DFT results

When the (100) MgPtIn surface [I4mm] (5.2 Å film) is calculated with DFT (LDA), the DOS within ~0.2 eV of E_F is 0.408 states/eV per atom.
When a neutral As-on-Gd antisite in GdZnAsO [P4/nmm] (32-atom cell) is calculated with DFT-PBEsol, the mean radial displacement of the defect's first coordination shell (positive outward) is -0.117 Å and the maximum atomic displacement in the host lattice is 0.123 Å.